At the r²SCAN level, the (100) surface of LaYSbO2 in I4mm (5.9 Å film) shows a γ_surf of 0.93 J/m2. At the PET-MAD-S 1.6 (machine-learned potential) level, the (10-10) surface of Zr6PdSe2 in P-62m (19.3 Å film) shows a γ_surf of 1.23 J/m2. According to r²SCAN, the hexagonal Ti₄GaC₂Se (11-20) surface in No. 187 (6.3 Å thick) has a γ_surf of 2.12 J/m2. At the r2SCAN+SOC level, the monoclinic LaRuSn (001) surface in No. 12 (19.9 Å thick) (remark: doubtful: it includes the strain energy of another functional's geometry) shows a γ_surf of 0.81 J/m2. At the PET-MAD-S 1.6 (machine-learned potential) level, the tetragonal ScHfCu (100) surface in No. 129 (6.3 Å thick) shows a γ_surf of 1.94 J/m2. At the LDA level, the α-LiMgN (110) surface in No. 216 (3.5 Å thick) shows a γ_surf of 1.35 J/m2. At the PBEsol level, the tetragonal LaGa₆ (101) surface in No. 125 (7.1 Å thick) shows a γ_surf of 1.05 J/m2. According to r²SCAN, the (010) surface of Hg2Zn3Se4Te in R3m (4.2 Å film) has a γ_surf of 0.21 J/m2. According to HISS, the tetragonal AcZnPO (100) surface in No. 129 (6.1 Å thick) (remark: doubtful: it includes the strain energy of another functional's geometry) has a γ_surf of 1.03 J/m2. At the HSE06 level, the tetragonal Tl₂HgGeTe₄ (100) surface in No. 121 (8.3 Å thick) shows a γ_surf of 0.11 J/m2. At the optB86b-vdW level, the hexagonal Sc₃RhAl₃Sn₂ (10-10) surface in No. 189 (6.0 Å thick) (remark: doubtful: it includes the strain energy of another functional's geometry) shows a γ_surf of 1.29 J/m2. At the r2SCAN+SOC level, the (110) surface of ScAgZn2 in Fm-3m (13.5 Å film) (remark: doubtful: it includes the strain energy of another functional's geometry) shows a γ_surf of 1.28 J/m2.